Computed values

Compound & Space group & Theory & Calculated least direct gap [eV] \\
\hline
Rb2Se2 & P-62m & HSE06 hybrid DFT & 2.19 \\